- rutile GeO2, Ni_Ge, charge -2, S = 1, approximately D2h symmetry: DD-PBE0 on HSE06 geometries combined contribution of all germanium atoms to the net spin magnetisation 0.02 electrons, combined contribution of all nickel atoms to the net spin magnetisation 1.74 electrons, combined contribution of all oxygen atoms to the net spin magnetisation 0.25 electrons